Simulation summary

Calculations on the band of the O-H stretch of hydrogen-bonded OH bonded to Si (one mode per cell) at the reacting site after the step O-H* + O-HfI3* → (O)2HfI2* + HI (earlier: HfI4 binds at O-H and loses I as HI) on SiO2 (amorphous, surface OH: 4.1 nm⁻²) (A_cell = 1.5 nm²) with GGA-PBEsol (remark: not checked against measurements; one small patch, and a learned potential made the glass; the product may have lower forms; rough, from few k-points) yield an infrared intensity (per cell, summed over both in-plane directions) of 1900 km/mol.